rhombohedral Ga2RuLi4 (R-3m) by DFT (r2SCAN) → bulk modulus B 45 GPa
orthorhombic Cu3MnMg2Sb2As (Imm2) by DFT (r2SCAN) → bulk modulus B 81 GPa